Within r2SCAN, zircon-type ScAsO4 (I41/amd) is found to have a highest zone-centre vibration of the computed cell of 912.5 cm⁻¹.

NbTe4 (P4/mcc) was studied in PET-MAD-S 1.6 (machine-learned potential), where its highest zone-centre vibration of the computed cell equals 204.0 cm⁻¹.

ZrCl4 (P2/c) was studied in PBE+D3(BJ), where its highest zone-centre vibration of the computed cell equals 396.4 cm⁻¹.

Within PET-OMat-S (machine-learned potential), TlInS2 (I222) is found to have a highest zone-centre vibration of the computed cell of 301.3 cm⁻¹.